| compound | space group | case | method | separation of the neighboring tantalum atoms pulled apart most under tensile loading to 20% strain [Å] |
|---|---|---|---|---|
| Ta | Im-3m | in tension along [100], other stresses relaxed | DFT-r2SCAN | 3.963 |